Computed values

Compound & Space group & Case & Method & Remark & net magnetization [Bohr magnetons per atom] \\
\hline
FeIr$_8$ & No. 139 & +1% equibiaxial strain in (001) & DFT-r2SCAN & - & 0.2 \\
Ba$_2$CoB$_2$O$_6$ & No. 166 & - & DFT-PBEsol & - & 0.3 \\
RuZn & No. 221 & - & MS-PBEl & doubtful & 0.5 \\
Pt$_2$Co$_3$Ni$_2$Al$_7$ & No. 10 & strained +4.5% in shear between [010] and [100] & vdW-DF2 & - & 0.2 \\
CdCoSe$_2$ & No. 115 & - & r2SCAN+SOC & not the ground state & 0.7 \\
CoPt$_6$Fe$_5$ & No. 65 & at 10 gigapascals & DFT-PBEsol & - & 1.5 \\
NdGeSi & No. 63 & - & DFT-r2SCAN & - & 1.1 \\
Li$_2$MnSiSe$_4$ & No. 121 & +2.25% equibiaxial strain in (001) & DFT-PBEsol & - & 0.6 \\
Cr$_2$PdTe$_6$ & No. 162 & - & r2SCAN+rVV10 & - & 0.6 \\
Pt₆FeCr & P4/mmm, #123 & +1.6% biaxial strain in the (110) plane & DFT-r2SCAN & - & 1.0 \\
Fe$_2$NiIrGe$_8$ & No. 71 & - & DFT-r2SCAN & - & 0.1 \\
MnW$_5$ & No. 65 & alternating spin-up and spin-down (110) planes & DFT-r2SCAN & - & 0.0 \\